Pd2SnS6 [C2/m] | LDA | median energy of the optical transitions 2.053 eV
HfZr₃Ti₃Tl [P3m1, #156] | r²SCAN | calculated band gap 0.0 eV
half-Heusler UPtSn | LDA | density of states within about 0.2 eV of the Fermi level 2.362 states/eV per atom | mean Fermi velocity 0.526 10⁵ m/s | spin polarisation near the Fermi level 95.42 % | shear modulus (Hill average) 41.16 GPa | Young's modulus (Hill average) 112.1 GPa | elastic constant C11 205.4 GPa
W₅AlN₆ [P3m1, #156] | SCAN | calculated band gap 0.0 eV
TiCo₅ [F4̄3m, #216] | PET-OMat-S (machine-learned potential) | lowest optical phonon at the zone centre (negative if imaginary) 44.06 cm⁻¹
Bi₃CuSiSe₇ [P6₃, #173] | PET-MAD-S 1.6+D3(BJ) (machine-learned potential) (remark: without LO-TO splitting) | highest zone-center phonon frequency 443 cm-1
Au2CuSn [Fm-3m] | r²SCAN | density of states within about 0.2 eV of the Fermi level 0.257 states/eV per atom | mean Fermi velocity 9.742 10⁵ m/s
ScRu₂P₂ [I4/mmm, #139] | OFR2 | density of states within about 0.2 eV of the Fermi level 0.393 states/eV per atom
Pt₂PbGa₂ [P6₃/mmc, #194] | PBEsol | bulk modulus 117 GPa
Y₂FePt₃Si₄ [P4̄m2, #115] | r²SCAN | density of states within about 0.2 eV of the Fermi level 0.349 states/eV per atom | shear modulus (Hill average) 73.09 GPa | Young's modulus (Hill average) 191.6 GPa | elastic constant C11 260.6 GPa | elastic constant C12 104.9 GPa | elastic constant C13 134.5 GPa
Ag₂MnF₆ [C2/m, #12] | vdW-DF-C09 (remark: doubtful: it includes the strain energy of another functional's geometry) | formation energy -1.9 eV/atom
ZnAl2HfN4 [I-42m] | LDA | bulk modulus 191 GPa